First-principles data

HISS run on oxygen vacancy near the a-HfO2/a-Al2O3 interface, 0.9 Å into the amorphous HfO2 from interface 1, at a site bonded to 1 Al + 2 Hf (remark: one site in one model; the defect moves or rebonds away from this site; not converged with the cell's size; a lower structure may be missing; the same calculation in HSE06 missed its lab check) finished: (+2/0) charge transition level above the VBM of amorphous HfO2 = 4.72 eV
HSE06 run on beta-gallia, tin-zinc pair (Sn(Ga)–Zn(Ga)), in its lowest form at each charge (remark: the supercell may bias an open shell's anisotropy; its two charges lie on unlike sites or axes; a charge isn't stable at this strain; not checked against measurements) finished: thermodynamic transition level ε(+1/0) relative to the valence band maximum under +2% biaxial strain in the (001) plane = 0.433 eV
r2SCAN ΔSCF on HSE06 geometries run on structural model 2 of SiO2 on (001)-oriented Si, Si atom (bonded to 1 O at 1.68 Å and 3 Si at 2.36 to 2.38 Å; 1.9 Å from the defect's centre; 2.6 Å into the Si from the interface) at a regular Si-Si bond with added Cl (charge 0; spin moment 1 μB; 1.0 Å into the Si from the interface) in a stack (remark: atoms' shifts narrowly missed their lab check; one small model of the interface; the mean of any spin-split line; the named bond stays whole, and another breaks; the frozen core made Si's shifts 12% too large in test molecules) finished: change in the same atom's Si 2p binding energy on introducing the defect = 0.08 eV
rev-vdW-DF2 run on 6-atom Fe cluster on the bare, p(2×2)-reconstructed Si(100) surface with buckled dimers, lowest form found, unreacted with the surface (remark: the same calculation in r2SCAN+rVV10 missed its lab check; an atom lies within the surface; the lowest form lies wholly beneath the top layer; includes a change of depth between the clusters; the intact adatom is only metastable; a larger cell may hold a lower, longer shape; rests on an intact structure that is metastable against reacting with the surface; a cluster reacted with the surface in this method; its magnetic state differs between methods; the flat form isn't level) finished: energy to remove one atom from the cluster as an isolated adatom = 2.43 eV
LAK on r2SCAN geometries run on amorphous In-Ga-Zn oxide (In:Ga:Zn = 1:1:2), In atom (bonded to 5 O; 3.81 Å from the defect) at an O vacancy (charge +2; the missing O was bonded to 1 Ga and 3 Zn; nearest metals Zn at 2.1 Å, Zn at 2.3 Å, Ga at 2.9 Å, Zn at 2.9 Å and Zn at 3.4 Å) (remark: such values missed their lab check, which had only other elements; a learned potential made the glass) finished: C_Q (e²qQ/h) of ¹¹⁵In = 196 MHz
HSE06 ΔSCF on r2SCAN+rVV10 geometries run on clean a-Al2O3 slab, surface O atom (bonded to H and 2 Al; donating an H bond to O; 0.2 Å below the adsorbate-free surface's top heavy atom) beside reacted EtOH (split into C2H5O (on Al) and H (on O)), coverage 0.90 per nm² (remark: one small patch, and a learned potential made the glass; other products may be lower) finished: O 1s binding energy (referenced to the vacuum level of the adsorbate-free surface, calibrated to one measured line) = 537.56 eV, O 1s binding energy shift relative to the substrate peak = 0.74 eV
r2SCAN+rVV10 run on fluorinated anatase TiO2(101) (5.2 nm⁻² terminal F, 5.2 nm⁻² bridging F) after O→F exchange of 0.9 O nm⁻², 2 F per O, 1.16 nm² cell (remark: a rebuilt layer, which a real surface needn't reach; from a provisional projection) finished: mean ICOHP of the intact back bonds to F before the modification (lifted surface Ti bonded to 1 F of the added atoms) = -3.18 eV, mean ICOHP of the intact back bonds to F after the modification (lifted surface Ti bonded to 1 F of the added atoms) = -2.44 eV
optB86b-vdW on r2SCAN geometries run on ruthenium monosilicide [Pm-3m, cubic], silicon vacancy hopping, self-diffusion (remark: not checked against measurements; activation energies built on it missed their lab check) finished: 3D migration barrier = 1.76 eV
TASK on r2SCAN geometries run on 3C-SiC (F-43m) containing 1.5×10²¹ cm⁻³ of substitutional S_Si (3.12% of the Si sublattice), periodic array of neutral dopants, at the undoped r2SCAN lattice, site symmetry 3m, no spin-orbit coupling (remark: not checked against measurements; one dopant per cell can't show mixed charge states) finished: number of mobile carriers per dopant in the bands of the host = 0.00
r2SCAN+rVV10 run on adsorbed SF4 on a bare monoclinic HfO2 (-111) surface, coverage 0.76 per nm², intact (remark: at best metastable, as a reacted form is lower in r2SCAN+rVV10) finished: net Bader charge of the adsorbate = -0.09 e, shift in the local vacuum level above the surface upon adsorption = -0.18 eV
PBEsol on HSE06 geometries run on hexagonal gallium mononitride, calcium-fluorine pair (Ca(Ga)–F(i)), charge -1, spin 1/2, about C1 symmetry, nucleus: Ga with 4 N at 1.95 to 2.04 Å and 1 F at 2.00 Å, 2.04 Å from the atom with the most spin (remark: the isotropic part lacks core polarization) finished: ⁶⁹Ga isotropic hyperfine coupling = -47.4 MHz, axial hyperfine coupling constant b of ⁶⁹Ga (with A∥ = a + 2b) = -1.20 MHz
r2SCAN run on copper [Fm-3m, cubic], ordered Sc-for-Cu substitution (1 per 16 Cu sites), neutral Cu15Sc cell of symmetry Im-3m, in tension along [110], other stresses relaxed finished: relative change in volume ΔV/V0 under 1% tensile strain = 0.3 %, relative change in volume ΔV/V0 under 2.5% tensile strain = 0.6 %, relative change in volume ΔV/V0 under 3.8% tensile strain = 0.9 %, relative change in volume ΔV/V0 under 4.4% tensile strain = 1.0 %, relative change in volume ΔV/V0 under 5% tensile strain = 1.1 %, relative change in volume ΔV/V0 under 6.2% tensile strain = 1.2 %